LiEuH3 (space group Pm-3m), Al substituting for Li, 1 in 7
functional: HSE06 hybrid DFT
mean density of states in a window of roughly ±0.4 eV centred on E$_F$: 0.108 states/eV per atom
spin polarization ratio near the Fermi energy: 83.30 %
total magnetic moment per cell: 50.97 μ_B
largest local magnetic moment (spin contribution): 6.959 μ_B

tetragonal SrIrBN (space group P4/nmm, No. 129), phosphorus-on-nitrogen substitution, 1 out of 8
functional: HISS
mean density of states in a window of roughly ±0.4 eV centred on E$_F$: 0.303 states/eV per atom

BaAu8Cu4 (space group C2/m)
functional: AM05
mean density of states in a window of roughly ±0.4 eV centred on E$_F$: 0.248 states/eV per atom

orthorhombic WMo$_2$Ru$_5$ (space group Fmm2, No. 42), neutral ruthenium antisite on the tungsten site, 32-atom supercell
functional: r2SCAN meta-GGA
mean density of states in a window of roughly ±0.4 eV centred on E$_F$: 0.845 states/eV per atom

monoclinic HfSn$_3$S$_4$Se$_2$Te$_2$ (space group Cm, No. 8)
functional: rev-vdW-DF2
mean density of states in a window of roughly ±0.4 eV centred on E$_F$: 0.285 states/eV per atom
energy relative to the composition-weighted average of Hf$_2$S$_2$SeTe and Sn$_2$S$_2$SeTe in their Pm forms: 22.74 meV/atom

tetragonal Sr$_2$MgIn$_7$ (space group P-4m2, No. 115)
functional: DFT (PBEsol)
mean density of states in a window of roughly ±0.4 eV centred on E$_F$: 0.327 states/eV per atom

tetragonal Ir$_3$Si (space group I4/mcm, No. 140), molybdenum-on-iridium substitution (12-fold site), 1 out of 24
functional: r2SCAN meta-GGA
mean density of states in a window of roughly ±0.4 eV centred on E$_F$: 0.574 states/eV per atom

tetragonal Ti$_5$In$_{11}$ (space group P4mm, No. 99), mercury-on-indium substitution (site 1 of 7), 1 out of 22
functional: r²SCAN+SOC
mean density of states in a window of roughly ±0.4 eV centred on E$_F$: 0.520 states/eV per atom